DFT results

DFT (r2SCAN) run on Pt₂ThNd₂ (Pnnm) finished: volume = 27.3 Å³/atom
DFT (r2SCAN) run on La₂Ba₃GeS₄ (Cm) finished: volume = 31.2 Å³/atom